DFT results

According to DD-r2SCANH with spin-orbit coupling, Ca<sub>2</sub>PI (space group R-3m) has an E<sub>g</sub>^dir − E<sub>g</sub> (DD-r2SCANH) of 0.36 eV.
At the DD-r2SCANH with spin-orbit coupling level, Cd<sub>2</sub>Ge<sub>2</sub>As<sub>3</sub>P (space group C2) shows an E<sub>g</sub>^dir − E<sub>g</sub> (DD-r2SCANH) of 0.00 eV.
According to DD-r2SCANH with spin-orbit coupling, AlGaCu<sub>2</sub>Se<sub>4</sub> (space group I-4) has an E<sub>g</sub>^dir − E<sub>g</sub> (DD-r2SCANH) of 0.00 eV.
At the DD-r2SCANH with spin-orbit coupling level, In<sub>3</sub>CuP<sub>2</sub>S<sub>2</sub> (space group P-4m2) shows an E<sub>g</sub>^dir − E<sub>g</sub> (DD-r2SCANH) of 0.00 eV.